DFT results

4H-carborundum, phosphorus–titanium complex (P_Si–Ti_Si), 4H polytype, charge 0, spin 1/2, on the quasi-cubic site of Si and the quasi-cubic site of Si, about C1 symmetry, nucleus: Si with 4 C at 1.84 to 1.90 Å, 3.19 Å from the atom with the most spin by PBEsol on HSE06 geometries (remark: the isotropic part lacks core polarization) => isotropic ²⁹Si hyperfine coupling a -30.4 MHz, axial ²⁹Si hyperfine coupling b (A∥ = a + 2b) -1.23 MHz
c-elemental silicon, carbon–indium complex (C_Si–In_Si), charge 0, spin 1/2, about Cs symmetry, nucleus: Si with 4 Si at 2.34 to 2.36 Å, 3.77 Å from the atom with the most spin, mean of 2 alike by PBEsol on HSE06 geometries (remark: the cell is far too small for this state; the isotropic part lacks core polarization) => isotropic ²⁹Si hyperfine coupling a -2.27 MHz, axial ²⁹Si hyperfine coupling b (A∥ = a + 2b) -1.79 MHz